Task: estimate the DFT (r2SCAN) result for a neutral N vacancy in ZrTiN2 [P4/mmm].
Answer: change of the net moment by a vacancy 0.00 μB

Q: What does hybrid DFT (HSE06) give for the Vac$_\text{Se}^{0}$ defect in Zn$_{3}$CdSe$_{4}$ [P-43m]?
A: The change of the net moment by a vacancy is 0.00 μB.

Task: estimate the DFT (r2SCAN) result for the Vac$_\text{Cu}^{0}$ defect in stannite HgCu$_{2}$GeTe$_{4}$.
Answer: change of the net moment by a vacancy 0.00 μB

Q: What does DFT (r2SCAN) give for a neutral O vacancy in Bi3Ru3O11 [Pn-3]?
A: The change of the net moment by a vacancy is -1.72 μB.

Task: estimate the DFT-PBEsol result for a neutral O vacancy in Ga2Al3O8 [C2/m].
Answer: change of the net moment by a vacancy -2.13 μB

Q: What does DFT (r2SCAN) give for the Vac$_\text{O}^{0}$ defect in MnCuO$_{3}$ [P-1]?
A: The change of the net moment by a vacancy is 2 μB.

Task: estimate the DFT (r2SCAN) result for the Vac$_\text{Fe}^{0}$ defect in Pd$_{8}$Fe [I4/mmm].
Answer: change of the net moment by a vacancy -3.31 μB

Q: What does r²SCAN+rVV10 give for the Vac$_\text{O}^{0}$ defect in GaCoLa$_{2}$O$_{6}$ [R-3]?
A: The change of the net moment by a vacancy is 0.00 μB.